Simulation summary

formula; space group; functional; net spin moment [Bohr magnetons per atom]
Zr3HgC2Sb2; R-3m, No. 166; r2SCAN; 0.00